When the Se_S defect (site 6 of 8) in monoclinic ordered Cd0.125Zn0.875S (Pm) (on 1 of 16 sublattice sites) is calculated with r2SCAN, the substitutional energy is 0.38 eV.